Simulation summary

Q: What does r2SCAN molecular dynamics give for the Si PKA in Si₃N₄ (β-Si3N4 structure, bonded to 4 N, 182-atom cell at 0 K, kicked along [0.18 -0.36 0.18 -1], 49° from pointing at a bonded neighbour, on a line that passes 0.8 Å from the Si atom 4.1 Å ahead, one trajectory after a recoil of 67.5 eV)?
A: The displacement of the primary knock-on atom from its lattice site at 3.67 fs is 0.77 Å, the displacement of the primary knock-on atom from its lattice site at 5.3 fs is 1.09 Å, the displacement of the primary knock-on atom from its lattice site at 7.56 fs is 1.53 Å, the displacement of the primary knock-on atom from its lattice site at 11.1 fs is 2.19 Å, the displacement of the primary knock-on atom from its lattice site at 16.17 fs is 3.00 Å and the displacement of the primary knock-on atom from its lattice site at 24.57 fs is 3.54 Å.

Q: What does r2SCAN molecular dynamics give for the As PKA in GaAs (F4̄3m) (bonded to 4 Ga, 144-atom cell at 0 K, kicked along [0.75 0.4 1], 54° from pointing at a bonded neighbour, on a line that passes 1.3 Å from the As atom 3.8 Å ahead, one trajectory after a recoil of 14.3 eV)?
A: The displacement of the primary knock-on atom from its lattice site at 679.82 fs is 4.19 Å.

Q: What does r2SCAN molecular dynamics give for the Si PKA in Si (Fd3̄m) (bonded to 4 Si, 144-atom cell at 0 K, kicked along [0.69 1 -0.38], 54° from pointing at a bonded neighbour, on a line that passes 1.2 Å from the Si atom 4.3 Å ahead, one trajectory after a recoil of 11.9 eV)?
A: The displacement of the primary knock-on atom from its lattice site at 36.32 fs is 2.52 Å, the displacement of the primary knock-on atom from its lattice site at 57.32 fs is 3.20 Å and the displacement of the primary knock-on atom from its lattice site at 85.49 fs is 3.68 Å.

Task: estimate the r2SCAN molecular dynamics result for the Si PKA in ordered Si₀.₅Ge₀.₅ (F4̄3m) (bonded to 4 Ge, 144-atom cell at 0 K, kicked along [1 1 0.17], 28° from pointing at a bonded neighbour, on a line that passes 0.5 Å from the Si atom 3.9 Å ahead, one trajectory after a recoil of 22.6 eV).
Answer: displacement of the primary knock-on atom from its lattice site at 3.64 fs 0.45 Å, displacement of the primary knock-on atom from its lattice site at 5.53 fs 0.67 Å, displacement of the primary knock-on atom from its lattice site at 7.56 fs 0.89 Å, displacement of the primary knock-on atom from its lattice site at 11.11 fs 1.21 Å, displacement of the primary knock-on atom from its lattice site at 16.4 fs 1.57 Å and displacement of the primary knock-on atom from its lattice site at 25.16 fs 2.18 Å

Q: What does r2SCAN molecular dynamics give for the Al PKA in Al₂O₃ (corundum structure, bonded to 6 O, 190-atom cell at 0 K, kicked about 3° off [0001], 46° from pointing at a bonded neighbour, on a line that passes 0.1 Å from the Al atom 2.6 Å ahead, one trajectory after a recoil of 27.1 eV)?
A: The displacement of the primary knock-on atom from its lattice site at 3.23 fs is 0.44 Å, the displacement of the primary knock-on atom from its lattice site at 4.86 fs is 0.65 Å, the displacement of the primary knock-on atom from its lattice site at 7.41 fs is 0.94 Å, the displacement of the primary knock-on atom from its lattice site at 11.43 fs is 1.25 Å, the displacement of the primary knock-on atom from its lattice site at 16.98 fs is 1.35 Å and the displacement of the primary knock-on atom from its lattice site at 23.99 fs is 1.23 Å.

Q: What does r2SCAN molecular dynamics give for a recoiling O atom in HfO2 (monoclinic baddeleyite structure, axes a < b < c, β = 99°, bonded to 3 Hf, 192-atom cell at 0 K, kicked along [-1 -0.35 0.36], 68° from pointing at a bonded neighbour, on a line that passes 0.8 Å from the Hf atom 3.5 Å ahead, one trajectory after a recoil of 35.7 eV)?
A: The displacement of the primary knock-on atom from its lattice site at 312.26 fs is 3.52 Å and the displacement of the primary knock-on atom from its lattice site at 469.75 fs is 3.51 Å.

Task: estimate the r2SCAN molecular dynamics result for the N PKA in AlN (P6₃mc) (wurtzite structure, bonded to 4 Al, 192-atom cell at 0 K, kicked about 3° off [11-20], 38° from pointing at a bonded neighbour, on a line that passes 0.2 Å from the N atom 3.1 Å ahead, one trajectory after a recoil of 20.6 eV).
Answer: displacement of the primary knock-on atom from its lattice site at 292.53 fs 3.67 Å

Task: estimate the r2SCAN molecular dynamics result for the Mg PKA in MgO (Fm3̄m) (bonded to 6 O, 184-atom cell at 0 K, kicked along [-1 -0.15 0.14], 12° from pointing at a bonded neighbour, on a line that passes 0.4 Å from the O atom 2.0 Å ahead, one trajectory after a recoil of 81 eV).
Answer: displacement of the primary knock-on atom from its lattice site at 3.11 fs 0.78 Å, displacement of the primary knock-on atom from its lattice site at 4.47 fs 1.09 Å, displacement of the primary knock-on atom from its lattice site at 7.07 fs 1.49 Å, displacement of the primary knock-on atom from its lattice site at 10.05 fs 1.77 Å, displacement of the primary knock-on atom from its lattice site at 15.16 fs 2.20 Å and displacement of the primary knock-on atom from its lattice site at 22.86 fs 2.67 Å

Q: What does r2SCAN molecular dynamics give for a recoiling Ge atom in Ge (Fd-3m) (bonded to 4 Ge, 144-atom cell at 0 K, kicked along [-1 0.19 0], 47° from pointing at a bonded neighbour, on a line that passes 1.5 Å from the Ge atom 4.5 Å ahead, one trajectory after a recoil of 20.6 eV)?
A: The displacement of the primary knock-on atom from its lattice site at 5.9 fs is 0.43 Å, the displacement of the primary knock-on atom from its lattice site at 9.04 fs is 0.66 Å, the displacement of the primary knock-on atom from its lattice site at 12.3 fs is 0.88 Å, the displacement of the primary knock-on atom from its lattice site at 17.47 fs is 1.21 Å, the displacement of the primary knock-on atom from its lattice site at 26.73 fs is 1.77 Å and the displacement of the primary knock-on atom from its lattice site at 40.26 fs is 2.55 Å.